According to detailed balance with unit sticking on optB88-vdW//rev-vdW-DF2, adsorbed N<sub>2</sub>H<sub>4</sub> on Rh(211) (remark: the same calculation in rev-vdW-DF2 missed its lab check on binding energies) has a log10 of the desorption rate constant in s⁻¹ (200 °C) of -1.0, a log10 of the desorption rate constant in s⁻¹ (300 °C) of 2.1 and a log10 of the desorption rate constant in s⁻¹ (400 °C) of 4.2.
According to optB88-vdW//rev-vdW-DF2, H<sub>2</sub>* + Cl* → HCl* + H* on an Si-terminated NiSi<sub>2</sub>(111) slab (remark: the same calculation in rev-vdW-DF2 missed its lab check) has an activation barrier from the separately adsorbed reactants of 1.28 eV.
At the r²SCAN molecular dynamics level, one impact of a neutral 15 eV He atom on clean (100)-oriented tungsten surface (normal impact, in-plane distance from the aim point 0.93 Å for outermost-layer W and 1.44 Å for W at depth 1.5 Å, sample at 0 K, depths referenced to the topmost host atom, negative outward) (remark: one trajectory, not a mean) shows a gain in potential energy (at 16.4 fs) of 3.66 eV, a gain in potential energy (at 19.4 fs) of 6.70 eV, a gain in potential energy (at 32.8 fs) of 6.86 eV, a gain in potential energy (at 40.3 fs) of 10.68 eV, a gain in potential energy (at 49.6 fs) of 1.67 eV and a gain in potential energy (at 60.2 fs) of 0.98 eV.
According to transition-state theory on ωB97M-V//r²SCAN+rVV10, the reaction SiH3* + H* → SiH2* + H2(g) (elimination from an adsorbed fragment; the group's H leaves with the other site's H, and its Si atom bonds to that site) at an atom of a step's edge and a top atom bonded to it (Si-SiH3 and C-H) on stepped (000-1) surface of 4H-SiC (bilayer step height), all other surface sites capped by H (slab model with a 2.62 nm² lateral cell) (remark: not checked against measurements) has a log10 of the rate constant of crossing the barrier in s⁻¹ (1100 °C) of -1.6, a log10 of the rate constant of crossing the barrier in s⁻¹ (1350 °C) of 0.7 and a log10 of the rate constant of crossing the barrier in s⁻¹ (1600 °C) of 2.3.
According to r2SCAN, the C–P complex (CSi–PSi) in alpha-quartz SiO<sub>2</sub> (charge +1, C1 symmetry, local vibrational mode: the 3rd highest of 4, mainly a stretch of O-P) has a share of the mode's kinetic energy (on an O 1.46 Å from the defect's P) of 0.48, a share of the mode's kinetic energy (on the defect's P) of 0.37, a share of the mode's kinetic energy (on an O 1.29 Å from the defect's C) of 0.02, a share of the mode's kinetic energy (on an O 1.27 Å from the defect's C) of 0.02, a share of the mode's kinetic energy (on an O 1.28 Å from the defect's C) of 0.02 and an angle of the motion from the c axis (for the defect's P) of 70 degrees.
At the transition-state theory on optB88-vdW//r²SCAN+rVV10 level, the reaction [C11H19O2]* + MoCl5 → Cl* + [C11H19O2]MoCl4 at a full inhibitor layer of 2,2,6,6-tetramethyl-3,5-heptanedione (enol) (bound by Hthd + NH2* → C11H19O2* + NH3; 1.7 per nm²) on non-crystalline Si<sub>3</sub>N<sub>4</sub> with 4.3 surface NH<sub>2</sub> and 4.3 surface NH per square nanometer (1.16 nm² slab cell, gas phase at 10 Pa) (remark: not checked against measurements; a structure isn't fully relaxed; from a constrained structure, not a true saddle; its edge-sharing tetrahedra may be unusually reactive; its electronic state is in doubt; one patch of a glass that a learned potential made; the final products' energy is unknown; the slab has a lower form; with estimated vibrations) shows a log10 of the net rate per site in s⁻¹, ignoring competing reactions (250 °C) of -44.6, a log10 of the net rate per site in s⁻¹, ignoring competing reactions (400 °C) of -35.2 and a log10 of the net rate per site in s⁻¹, ignoring competing reactions (550 °C) of -29.1.
According to B2GP-PLYP-D3(BJ)//ωB97X-D3(BJ), the CdH + H⁻ channel of DEA to gaseous CdH<sub>2</sub> (remark: not checked against measurements) has a thermochemical threshold energy at 0 K of 2.42 eV.
At the r²SCAN ΔSCF on r²SCAN+rVV10 geometries level, an F atom (bonded to Mo; accepting an H bond from O; F-Mo 1.89 Å; one of 4 alike) of intact adsorbed MoF6 on OH-terminated amorphous Al<sub>2</sub>O<sub>3</sub> (7.2 OH nm⁻²) (at a coverage of 0.90/nm²) (remark: not checked against measurements; one small patch, and a learned potential made the glass; the surface is metastable, as it has a lower form; includes a rearrangement of the slab; at best metastable, as a reacted form is lower; a bond of the surface opens) shows a core-level F 1s binding-energy shift (relative to F bonded to Mo in gaseous MoF6) of -3.04 eV, an initial-state part of the F 1s shift (relative to F bonded to Mo in gaseous MoF6) of -2.04 eV and a final-state (screening) part of the F 1s shift (relative to F bonded to Mo in gaseous MoF6) of -1.00 eV.
According to r²SCAN+rVV10, the reaction Si3H8 → Si2H5* + SiH3* on unpassivated, adsorbate-free p(2x2) Si(100) with asymmetric surface dimers (1.18 nm² of surface per supercell) has a Si-Si distance at the transition state (a bond that the reaction forms, shortest of 3) of 2.31 Å, a Si-Si distance at the transition state (a bond that the reaction forms, longest of 3) of 2.60 Å, a Si-H distance at the transition state (a bond that the reaction forms) of 1.66 Å, a Si-Si distance at the transition state (a bond that the reaction breaks) of 2.95 Å, a lower bound on the transition state's imaginary frequency of 130 cm-1 and a zero-point correction to the transition-state energy (relative to the separated reactants) of -0.01 eV.
At the B3LYP-D4/C-PCM level, the first transition state in the aqueous cleavage of the Si-H bond of Si(OH)-H on an edge of a ten-atom cage cut from silicon and capped with H, as on a (100) face (a cluster model of silicon) by water (3 further explicit waters, in pure water, associative path; at this point: Si-O forms and 2 H transfers) shows a Si-H distance (bond to the leaving group) of 1.499 Å, a magnitude of the imaginary frequency of 590 cm-1, a Si-O distance (forming bond) of 1.818 Å and an angle between the forming bond and the bond to the leaving group of 90 degrees.
According to r2SCAN, an O atom (bonded to 4 In; 3.97 Å from the defect) at interstitial H (charge -1; as a hydroxyl; nearest metals Zn at 2.4 Å, In at 2.6 Å, In at 2.8 Å, In at 2.9 Å and In at 3.1 Å) in amorphous In-Ga-Zn-O (In:Ga:Zn = 5:1:6) (remark: such values missed their lab check; a learned potential made the glass; metals trap two of the electrons, and in HSE06 such forms are almost never as stable as charge +1; includes a lasting rearrangement of the glass) has a quadrupole coupling C_Q of ¹⁷O of 2.00 MHz and a field-gradient asymmetry η of 0.26.
At the r2SCAN level, an O atom (bonded to 3 In; to 3 In and 1 Zn without the defect; 2.64 Å from the defect) at an O vacancy holding one H (charge +1; as H on metal; the missing O was bonded to 1 In, 1 Ga and 2 Zn; nearest metals Ga at 1.7 Å, Zn at 2.1 Å, In at 2.5 Å, Zn at 2.8 Å and Zn at 3.5 Å) in amorphous In-Ga-Zn-O (In:Ga:Zn = 4:2:3) (remark: such values missed their lab check; a learned potential made the glass) shows a quadrupole coupling C_Q of ¹⁷O of 4.70 MHz and a field-gradient asymmetry η of 0.49.
According to PBE0-D3(BJ)//ωB97X-D3(BJ), dissociative ionization of gaseous Si(NH<sub>3</sub>) to Si + NH<sub>3</sub>⁺ + 2 e⁻ by electron impact (remark: not checked against measurements) has a thermochemical threshold energy at 0 K of 11.10 eV.
At the harmonic transition-state theory on RPBE//rev-vdW-DF2 level, the decomposition of surface-bound SiH<sub>3</sub>F to surface-bound SiH<sub>2</sub>F and hydrogen adatom on Mo(111) (remark: it probably has a faster way to split) shows a log10 of the forward rate constant in s⁻¹ (200 °C) of 12.6, a log10 of the forward rate constant in s⁻¹ (300 °C) of 12.6, a log10 of the forward rate constant in s⁻¹ (400 °C) of 12.7, a log10 of the backward rate constant in s⁻¹ (300 °C, per site at unit coverages) of 0.6 and a log10 of the reaction probability per collision from the gas (300 °C) of 0.0.
According to r2SCAN, one fluorine atom introduced into the amorphous Ti<sub>42</sub>Si<sub>8</sub>N<sub>50</sub> structure (average over simulation cells, zero-point energy not included) (remark: not checked against measurements; for H in metallic glasses such barriers are mostly above the measured ones; a learned potential made the glass) has an activation energy of permeation (per atom, from F2 gas) of -2.05 eV.
At the ωB97M-V//ωB97X-D3(BJ) level, gaseous CF2CCl (remark: not checked against measurements; a ground state's spin is unsure) shows an adiabatic ionization energy of 9.30 eV.
According to r²SCAN+rVV10, a Gd-for-Ge substitution in α-GeTe has a distance from the Gd atom to its nearest neighbour, Te (charge +1) of 3.05 Å and a displacement of the Gd atom from the lattice site (charge +1) of 0.37 Å.
At the PBEsol ΔSCF on r²SCAN geometries level, F on O's site next to a vacancy of Zn in wurtzite ZnO (space group P63mc) (charge -1, atom: Zn with 3 O at 1.93 to 1.95 Å and 1 F at 2.04 Å, 2.0 Å from the defect) (remark: such values missed their lab check, which had only other elements) shows a core-level Zn 2p binding-energy shift (relative to the perfect crystal) of 0.13 eV.
At the PBE0-D3(BJ)//ωB97X-D3(BJ) level, the gas-phase dissociation IrH2 → IrH + H (remark: not checked against measurements) shows a bond dissociation energy at 0 K of 2.98 eV.
According to r²SCAN+rVV10, monoclinic P21/c HfO<sub>2</sub> (polar-phase (011) in-plane lattice, ε<sub>∥</sub> = -2%, this phase in its lowest-energy epitaxial orientation) (remark: not checked against measurements) has an energy relative to the polar Pca21 film of -39.9 meV per formula unit.
According to PBE0-D3(BJ)/SMD//B3LYP-D4 with 12 explicit outer waters, the aqueous half-reaction [Pt(OH)3(H2O)3]⁺ + 2 H⁺ + 2 e⁻ ⇌ [Pt(OH)(H2O)3]⁺ + 2 H2O (remark: the method's mean absolute error on like measurements is 0.19 V) has a standard reduction potential vs SHE of 0.94 V.
According to HSE06 ΔSCF, a Si atom (bonded to 1 O at 1.69 Å and 3 Si at 2.35 to 2.45 Å; 1.7 Å from the defect's centre; 2.6 Å into the Si from the interface) at a regular Si-Si bond with added S (charge 0; 1.6 Å into the Si from the interface) in a stack of SiO2 on Si(001) (model 2) (remark: atoms' shifts narrowly missed their lab check; one small model of the interface; the passivant doesn't stay bonded at the defect; the named bond stays whole, and another breaks; the frozen core made Si's shifts 12% too large in test molecules) has a core-level Si 2p binding-energy shift (relative to the mean line inside the Si without the defect) of 1.04 eV.
At the B2GP-PLYP-D3(BJ)//ωB97X-D3(BJ) level, the gas-phase dissociation nPrOH → nPr + OH (parent molecule: 1-propanol) (remark: not checked against measurements) shows a bond dissociation energy at 0 K of 3.88 eV.
According to PBEsol + Landauer transport, S on the Si site at the (101) twin boundary in MnP-type NiSi (areal solute density 0.99 atoms/nm²) (remark: the same calculation in r2SCAN missed its lab check on pure metals' clean boundaries; a lower structure may exist; may not be converged) has a specific resistance added to the clean boundary's of -0.080 fΩ m², a specific resistance of 1.53 fΩ m², a mean electron reflection probability of 49.1 % and a Landauer conductance per area of 0.3218 ×10¹⁵ S/m².
According to r²SCAN+rVV10, a free-standing (110) film of 6 cation layers cut from tetragonal (P42/nmc) ZrO2 (indexed on a 3.6 × 3.6 × 5.2 Å cell, at -3% biaxial strain, bare) (remark: not checked against measurements; it may have no barrier to the lower form; only metastable; the k-mesh can miss a band edge) has an ionisation energy (mean of both faces) of 7.84 eV, an electron affinity (mean of both faces) of 3.87 eV and a theoretical band gap (counting any surface states) of 3.98 eV.
At the r²SCAN+rVV10 level, the reaction Ni* + Cl* + Hhfac(g) → Ni(hfac)* + HCl(g) at the added Ni atom (originally bonded to 4 Cl) on NiCl2(10-14) with one added NiCl2 unit (1.44 nm² cell) (remark: not checked against measurements) shows a reaction energy of the ligand's uptake of -0.75 eV.
At the r2SCAN level, a-In-Ga-Zn-O (In:Ga:Zn = 2:1:3) containing an H_i defect (averaged over samples) (remark: a learned potential made the glass; the activation energy is too high, to judge by measurements) shows a long-range migration barrier from the deepest site (charge +1) of 1.34 eV.
According to r²SCAN+rVV10, the polar Pca2₁ phase of ZrO<sub>2</sub> with 3.12 cat.% Ba and 6.25 cat.% Ta (fully relaxed Zr<sub>29</sub>Ta<sub>2</sub>BaO<sub>64</sub> supercell, one special quasi-random structure) (remark: not checked against measurements) has a Hill bulk modulus of 196 GPa and a Hill shear modulus of 102 GPa.
At the CCSD(T)//PBE0-D3(BJ) level, the gas-phase reaction SnMe3F → SnMe3 + F shows a bond dissociation enthalpy at 298 K of 518.3 kJ/mol.
According to PBEsol on r²SCAN geometries, migration of the Ni interstitial in MoSi<sub>2</sub> (space group I4/mmm) (remark: not checked against measurements) has a migration barrier (within the (001) plane) of 3.55 eV and a upper bound on the migration barrier (in all three dimensions) of 3.86 eV.
According to DD-PBE0, F interstitial in low-density amorphous InGaZnO<sub>4</sub> (4.75 g/cm³) (fluoride site at q = -1, bond lengths F–Ga 2.05 Å, F–In 2.24 and 2.31 Å, Fermi level at the CBM, relative to ½F<sub>2</sub>) (remark: a learned potential made the glass; not checked against measurements; one site in one model) has a formation energy (charge -1) of -4.01 eV.
At the rev-vdW-DF2 level, NO adsorbed on bare Ru(0001) (coverage 0.99 per nm², intact) shows a shortest bond from adsorbate N to surface Ru of 2.04 Å.